| Crystal | Space group | Method | Bulk modulus [GPa] |
|---|---|---|---|
| Ni2Ir3Ga3 | #166 | DFT-r2SCAN | 238 |